{"compound": "NbSe2IBr", "space_group": "P-1", "method": "r2SCAN+rVV10", "conduction-band effective mass at 7° from [110] [m₀]": 0.67, "conduction-band effective mass at 5° from [1−10] [m₀]": 1.6, "conduction-band effective mass at 7° from the normal to the (001) plane [m₀]": 4.8}